First-principles data

InAl2 (space group #164), (0001) plane strained biaxially by -3% by PET-MAD-S 1.6 (machine-learned potential) => lowest optical phonon frequency at Γ (imaginary shown as negative) 44.86 cm-1
Hf6VCrMn8 (space group #139) by DFT-PBEsol (remark: doubtful) => lowest optical phonon frequency at Γ (imaginary shown as negative) 47.51 cm-1